Calculated properties

CdZn3In2Al2As4S4 (space group P1, triclinic) was studied in r²SCAN, where its total magnetic moment per atom equals 0.0 μB per atom.
TaPd3H (space group I4mm, tetragonal) was studied in r²SCAN (remark: the magnetic order is undecided), where its total magnetic moment per atom equals 0.1 μB per atom.
Within HSE, Ba3W2O9 (space group R-3c) is found to have a total magnetic moment per atom of 0.0 μB per atom.
CsTb5S8 (space group C2/m, monoclinic) was studied in r2SCAN+rVV10 (remark: 4f moments left out), where its total magnetic moment per atom equals 0.0 μB per atom.
Within r²SCAN, tetragonal Na3SbS4 (space group P-421c) is found to have a total magnetic moment per atom of 0.0 μB per atom.
Within r2SCAN+rVV10, CsGe2SiAsP2 (space group C2/m, monoclinic) is found to have a total magnetic moment per atom of 0.0 μB per atom.
Within r2SCAN+rVV10, Na12(CN2)5 (space group C2/m) is found to have a total magnetic moment per atom of 0.0 μB per atom.
Rb2CuVSe4 (space group Fddd) was studied in r2SCAN+rVV10, where its total magnetic moment per atom equals 0.0 μB per atom.
LiY4AlSi2 (space group I4/mcm, tetragonal) was studied in r²SCAN, where its total magnetic moment per atom equals 0.0 μB per atom.
Within r2SCANh, Ge5Si3 (space group P-43m, cubic) is found to have a total magnetic moment per atom of 0.0 μB per atom.
Hf3ReOs2N (space group Fd-3m, cubic) was studied in r²SCAN, where its total magnetic moment per atom equals 0.0 μB per atom.
Within r2SCAN+rVV10, GaPHCl (space group P-3m1, trigonal) is found to have a total magnetic moment per atom of 0.0 μB per atom.
Within r²SCAN, Hf2GaC (space group R-3m, rhombohedral) is found to have a total magnetic moment per atom of 0.0 μB per atom.
Na2CuVO4 (space group Pc, monoclinic) was studied in r²SCAN, where its total magnetic moment per atom equals 0.0 μB per atom.
Within r2SCAN+U, spinel ZnCr2O4 is found to have a total magnetic moment per atom of 0.0 μB per atom.
Li2In (space group Cmcm, orthorhombic) was studied in r²SCAN, where its total magnetic moment per atom equals 0.0 μB per atom.
Mg2TiO3 (space group P-6m2, hexagonal) was studied in r²SCAN, where its total magnetic moment per atom equals 0.0 μB per atom.
Within r2SCANh, PbBi4Ge5O18 (space group P1, triclinic) is found to have a total magnetic moment per atom of 0.0 μB per atom.
TlBiO3 (space group Pcca, orthorhombic) was studied in r2SCAN+rVV10, where its total magnetic moment per atom equals 0.0 μB per atom.
Within r²SCAN, Rb2SnSi3O9 (space group P63/m) is found to have a total magnetic moment per atom of 0.0 μB per atom.
Ir3Pt5P3 (space group Pmmm, orthorhombic) was studied in r²SCAN, where its total magnetic moment per atom equals 0.0 μB per atom.
η-Ta2N3 (space group Pnma) was studied in r²SCAN, where its total magnetic moment per atom equals 0.0 μB per atom.
HfCl2 (space group P6_3/mmc, hexagonal) was studied in HSE06+D3, where its total magnetic moment per atom equals 0.0 μB per atom.
Within r²SCAN, EuHf3N5 (space group Cmcm, orthorhombic) (remark: the magnetic order is undecided) is found to have a total magnetic moment per atom of 0.7 μB per atom.